Computed values

bare In₀.₅Ga₀.₅As(110) surface, surface As atom (bonded to 2 Ga and In; 0.2 Å below the surface's top heavy atom; one of 3 alike)
functional: r2SCAN ΔSCF on r2SCAN+rVV10 geometries
remark: its lab check passed, but had no case like this; the alloy is an ordered stand-in
core-level As 3d5/2 binding-energy shift (relative to the substrate's own line): -0.18 eV
initial-state part of the As 3d5/2 shift (relative to the substrate's own line): -0.26 eV
final-state (screening) part of the As 3d5/2 shift (relative to the substrate's own line): 0.08 eV

cubic Mo (space group Im-3m, No. 229), He at a vacancy trap site
functional: RPBE on rescaled r2SCAN geometries
remark: not checked against measurements
log10 of the vacancies per host atom needed to trap half of the He (100 °C): -49.3
log10 of the vacancies per host atom needed to trap half of the He (400 °C): -27.1
log10 of the vacancies per host atom needed to trap half of the He (800 °C): -16.8

low-cristobalite SiO₂(101) (single-silanol coverage: 4.9 nm⁻²), band of the bend of CH bonded to two C and Hf (mixed with the bend of OH bonded to Si; the 5th highest in wavenumber of 6 such; 3 modes per cell) at the reacting site after the step O-Hf(C5H5)(NMe2)2* → O-HfH(C5H5)(NMe2)* + MeN=CH2 (earlier: HfCp(NMe2)3 binds at O-H and loses NMe2 as HNMe2), supercell cross-section 1.6 nm²
functional: rev-vdW-DF2
remark: such values missed their lab check in r2SCAN+rVV10; the product may have lower forms
harmonic wavenumber (intensity-weighted mean): 895 cm-1

a-In–Ga–Zn–O with cation ratio In:Ga:Zn = 5:1:6, In atom (bonded to 5 O; to 6 O without the defect; 2.24 Å from the defect) at an O vacancy (charge +2; the missing O was bonded to 4 In; nearest metals In at 1.8 Å, In at 2.2 Å, In at 2.2 Å, In at 2.8 Å and In at 3.6 Å)
functional: LAK on r2SCAN geometries
remark: such values missed their lab check, which had only other elements; a learned potential made the glass; includes a lasting rearrangement of the glass
quadrupole coupling C_Q of ¹¹⁵In: -219 MHz

Pt substitutional at the S site of freestanding single-layer 1T-PtS₂
functional: r2SCAN+rVV10
remark: such values missed their lab check
transition level above valence band (0/-1): 2.42 eV
transition level below conduction band (0/-1): -0.35 eV
transition level relative to the vacuum level (0/-1): -4.26 eV

[Al(C₂H₄O₇P₂)(H₂O)₄]− in water, octahedral, singlet, ligand bound by 2 phosphoryl O, protonated at alcohol O; ligand, in any protonation state: 1-hydroxyethane-1,1-diphosphonate
functional: B3LYP-D4/C-PCM with 12 explicit outer waters
mean bond length from Al to the ligand's phosphoryl O: 1.856 Å
mean bond length from Al to water: 1.943 Å
number of hydrogen bonds donated to the outer waters: 6
number of hydrogen bonds accepted from the outer waters: 9

gas-phase dissociation BMe2(CH2tBu) → BMe2 + CH2tBu
functional: ωB97M-V//ωB97X-D3(BJ)
remark: not checked against measurements
bond dissociation energy at 0 K: 4.32 eV

cubic Y₂O₃ (space group Ia-3, No. 206), defect pair of an O vacancy defect and an O vacancy defect (Vac(O)–Vac(O)), lowest-energy configuration for each charge state
functional: HSE06
remark: not checked against measurements
relaxation volume (charge -1, Fermi level at the valence band top): 4.3 Å³
relaxation volume (charge -1, Fermi level at the conduction band bottom): -0.3 Å³

amorphous MoO₃ with 4.1 OH/nm² (model of the native oxide on Mo), reaction Hf(NMe2)4 → Hf(NMe2)3* + NMe2* (Hf(NMe2)4 = tetrakis(dimethylamido)hafnium) at a full inhibitor layer of acetic acid (bound by AcOH + OH* → C2H3O2* + H2O; 4.1 per nm²), less one molecule per cell,, simulation cell cross-section 1.46 nm²
functional: rev-vdW-DF2//r2SCAN+rVV10
remark: not checked against measurements; a structure isn't fully relaxed; one patch of a glass that a learned potential made; other bonds change too; the reference layer relaxed to a lower form
reaction energy (from the separated reactants to the adsorbed products): -1.71 eV

clean Cu(111), reaction Ru(tmm)(CO)3 → Ru(tmm)(CO)2* + CO* (Ru(tmm)(CO)3 = tricarbonyl(trimethylenemethane)ruthenium) at a full inhibitor layer of diethyl sulfide (bound by Et2S → C4H9S* + ½ H2; 2.7 per nm²), less one molecule per cell,, 1.48 nm² slab cell, gas phase at 10 Pa
functional: transition-state theory on r2SCAN+rVV10
remark: not checked against measurements; the inhibitors move aside, over an unknown barrier; the product can fall back, so it assumes a further step that takes 1 s; with estimated vibrations
log10 of the net rate per site in s⁻¹, ignoring competing reactions (150 °C): -0.3
log10 of the net rate per site in s⁻¹, ignoring competing reactions (250 °C): -2.8
log10 of the net rate per site in s⁻¹, ignoring competing reactions (350 °C): -4.4

SiO2 on 4H-SiC(11-20), O atom (bonded to 1 C at 1.47 Å and 1 Si at 1.65 Å with an angle of 117°; 0.6 Å into the amorphous SiO2 from the interface) in a stack
functional: HSE06 ΔSCF
remark: atoms' shifts narrowly missed their lab check; one small model of the interface
core-level O 1s binding-energy shift (relative to the mean line inside the amorphous SiO2): -0.80 eV

anatase polymorph of TiO₂ with 1 O-site vacancy and substitution of 2 Ti by Er per 16 formula units, lowest-energy configuration in the search, zero-stress geometry, symmetry P1, a ≤ b along the parent anatase axes, single-domain crystal at constant strain, 0 K
functional: PBEsol
remark: the same calculation in r2SCAN+rVV10 missed its lab check; the anatase cell is probably only metastable; functionals disagree on whether it's polar; seems to include a switch that may be irreversible; the cell is polar, so this may be a frozen ferroelectric's response
permittivity between fields of ±1 MV/cm (along a): 77.3
polarization induced by 1 MV/cm (along a, in the stiffer sense): 4.40 μC/cm²
energy density stored at 1 MV/cm (along a, in the stiffer sense): 2.15 J/cm³
polarization induced by 1 MV/cm (along a, in the softer sense): 9.11 μC/cm²
energy density stored at 1 MV/cm (along a, in the softer sense): 2.28 J/cm³

oxygen vacancy in 2:1:3 amorphous In-Ga-Zn oxide (In:Ga:Zn cation ratio), realization no. 5 of the 162-atom cell, electron chemical potential at the CBM, atomic reference ½O₂
functional: DD-PBE0
remark: a learned potential made the glass; not checked against measurements
formation energy at the most stable site (charge +2): 2.45 eV
formation energy at the most stable site (charge 0): 2.35 eV

hexagonal WC (space group P-6m2, No. 187), free-standing [2-1-10] nanowire (d = 1.09 nm), periodic W₁₃C₁₃ cell of 26 atoms, current parallel to the wire at 300 K, weighted by atomic-sphere projections
functional: r²SCAN
remark: magnetic here, unlike the bulk, perhaps spuriously; functionals differ widely on its moments; its moments gain little, and may vanish with more k-points; another spin state competes
share of the ballistic conductance (on the undercoordinated atoms): 74.0 %

amorphous Si₃N₄ with NH₂ and NH surface densities of 4.3 and 4.3 nm⁻², etch step (*N)SiF3 + H2O(g) → *NH + SiF3(OH)(g) (H2O breaking the last Si-N back bond; once the site has reacted with 2 HF; the site also has a dative bond to *NH2), Si site with initial bond lengths Si–F 1.61, 1.61 and 1.63 Å, Si–N 1.73 and 2.15 Å, cleavage of the 1.73 Å bond, 1.16 nm² surface cell
functional: HSE06-D3(BJ)//r2SCAN+rVV10
remark: not checked against measurements; one patch of a glass that a learned potential made; one site of one small amorphous model; the surface is metastable, as it has a lower form
adsorption energy before reaction (negative if bound): -0.42 eV

isolated neutral Br–Hf diatomic system, lowest-energy state found, zero impact parameter, as a function of c.m. collision energy
functional: scalar-relativistic LDA
remark: not checked against measurements
distance of closest approach (at 300 eV): 0.910 Å
distance of closest approach (at 1000 eV): 0.674 Å
distance of closest approach (at 3000 eV): 0.4982 Å

an SnS-type monolayer of GeSe, at +2% strain along the zigzag axis with the other axis held, relaxed from a polar start
functional: PBEsol with spin-orbit coupling
remark: not checked against measurements
valence band maximum relative to the vacuum above (at 0.75 of the way from Γ to X): -4.539 eV
conduction band minimum relative to the vacuum above (at 0.80 of the way from Γ to X): -3.581 eV

CH₃NH₂(a) → CH₂NH₂(a) + H(a) on CoSi(100)-Co/Si
functional: r2SCAN+rVV10//rev-vdW-DF2
remark: the same calculation in rev-vdW-DF2 missed its lab check; the slab's lower magnetic state isn't used
activation barrier from the adsorbed reactant: 1.08 eV
energy of the transition state relative to the gas-phase reactant: -0.53 eV

dissociation of an isolated SF₄Br molecule into SF₄ and Br⁻ upon capture of a free electron
functional: PBE0-D3(BJ)//ωB97X-D3(BJ)
remark: not checked against measurements; a species has a lower, rearranged form; the neutral has a lower form
thermochemical threshold energy at 0 K: -3.78 eV

gaseous Mo(C4H6F3O)4O (C4H6F3O has SMILES CC(C)([O-])C(F)(F)F), from the crystal with space group P-1, hypothetical packing copied from the W analogue
functional: rev-vdW-DF2
dipole moment: 0.39 D
lowest harmonic wavenumber: 8 cm-1
mean Mo-O bond length: 1.868 Å

Cl-terminated Si(100)-(2×1) (one Cl per dimer atom), etch step (*Si)2(*SiCl)Si• + CF4(g) → (*Si)2(*SiCl)SiF + CF3(g) (the dangling bond taking F from CF4), supercell cross-section 1.18 nm²
functional: r2SCAN+rVV10
remark: this method missed its lab check on barriers; semilocal DFT tends to lower or remove radicals' barriers
activation barrier (from the adsorbed state): 1.13 eV
transition-state energy (relative to the separated reactants): 0.96 eV
reverse barrier (from the adsorbed products): 1.39 eV
overall barrier (largest rise from any state to a later one, desorption included): 1.13 eV

Si₀.₅Ge₀.₅(100)-(2×1):H (1 H per dimer atom), reaction Si-H* + GeH4 → Si-GeH3* + H2, 1.22 nm² slab cell, gas phase at 10 Pa
functional: transition-state theory on rev-vdW-DF2//r2SCAN+rVV10
remark: this method missed its lab check on sticking probabilities; one random arrangement of the alloy; other bonds change too; with estimated vibrations
log10 of the rate constant of the reaction from the adsorbed state in s⁻¹ (250 °C): -7.3

added W atom in a-Ru₈₀P₂₀, largest-void insertion with ionic relaxation, mean of the per-site values
functional: r²SCAN
remark: not checked against measurements; a learned potential made the glass
solution energy (against bulk W): 0.62 eV

hydroxylated α-Al₂O₃(0001) slab carrying 15.3 bridging OH groups per square nanometer of surface, Ti atom (bonded to 4 O, and to O of the surface) of intact adsorbed Ti(OiPr)4, at a coverage of 0.73/nm²
functional: r2SCAN ΔSCF on r2SCAN+rVV10 geometries
remark: not checked against measurements; less sure, as electrons probably drifted into a level that the hole pulls down; less sure for a transition metal in a compound
core-level Ti 2p3/2 binding-energy shift (relative to Ti bonded to 4 O in gaseous Ti(OiPr)4): -0.28 eV
final-state (screening) part of the Ti 2p3/2 shift (relative to Ti bonded to 4 O in gaseous Ti(OiPr)4): -0.96 eV